Simulation summary

Crystal & System & Theory & Remark & Fermi level, counted upwards from the conduction band minimum, at which the ion takes two electrons and parts into a neutral O vacancy and a distant ion (charge +1) [eV] \\
\hline
substitutional fluorine impurity (F_O) in amorphous Ga$_{2}$O$_{3}$ & site: O, original bonds: O–Ga 1.81 Å, O–Ga 1.87 Å, O–Ga 1.92 Å & HISS & a learned potential made the glass; not checked against measurements; one site in one model & -0.33 \\